Crystal, Symmetry, Case, Method, Remark, Formation energy [eV atom⁻¹]
CdGeSi2O7, C2, -, PBE, -, -2.11
Zn6S5Se, P3m1, -, r2SCAN, doubtful: it includes the strain energy of another functional's geometry, -0.95
Au5CuSn2, Pmm2, -, r2SCAN, doubtful: it includes the strain energy of another functional's geometry, 0.00
SnWS4, Imma, -, PBE, -, -0.43
ordered CsSnBr0.5Cl2.5, I4/mmm, -, PBEsol, -, -1.46
WMoS2Se2, P-6m2, -, r2SCAN, doubtful: it includes the strain energy of another functional's geometry, -0.82
IrCoCu4Al6, P2/m, -, SevenNet-l3i5 (machine-learned potential), -, -0.33
Ru7Co, P4/mmm, -, MACE-MPA-0 (machine-learned potential), -, 0.14
InWO3, Pm-3m, input structure in space group R-3c, LAK, doubtful: it includes the strain energy of another functional's geometry, -1.71
Y4PSe3, Pm-3m, -, PBEsol, -, -1.85
SrZn2Ge2, I4/mmm, -, r2SCAN, -, -0.42
ScInN2, C2/c, -, PBE, -, -0.76